Formula  Symmetry  Theory  Density of electronic states g(E) within roughly 0.2 eV on either side of the Fermi level [states/eV per atom]
Al5N3As2  I4/mmm  rSCAN  0.120